gas-phase dissociation SiMe3(OH)⁺ → SiMe3 + OH⁺ by ωB97M-V//ωB97X-D3(BJ) (remark: not checked against measurements) -> 0 K dissociation energy 9.28 eV
gaseous IrBr(CO), name: bromo(carbonyl)iridium by r²SCAN-D4//ωB97X-D3(BJ) (remark: not checked against measurements) -> vertical ionization potential 9.31 eV, adiabatic ionisation potential (AIP) 8.91 eV, vertical electron affinity 3.11 eV, AEA 3.30 eV, negative-ion vertical detachment energy 3.36 eV
gaseous Mo(NtBu)H2, name: (tert-butylimido)dihydridomolybdenum by B2GP-PLYP-D3(BJ)//ωB97X-D3(BJ) (remark: not checked against measurements; spin-contaminated) -> vertical ionization potential 8.34 eV, adiabatic ionisation potential (AIP) 6.64 eV, vertical electron affinity 0.76 eV, negative-ion vertical detachment energy 1.76 eV
the aqueous cleavage of the Si-C bond of Si(OH)2F-CH2SiH3 (a cluster model of SiC or SiCO) by acid hydrolysis with H3O⁺, 3 further explicit waters, etchant at 1 mol/L, direct path with no adduct by r²SCAN-D4/SMD//B3LYP-D4 (remark: this method missed its lab check; the change with temperature is unreliable; probably too high, as the hydronium must stay beside the bond) -> log10 of the per-bond transition state theory rate in s⁻¹ at 80 °C in 1 M etchant -12.3, log10 of the per-bond transition state theory rate in s⁻¹ at 160 °C in 1 M etchant -9.3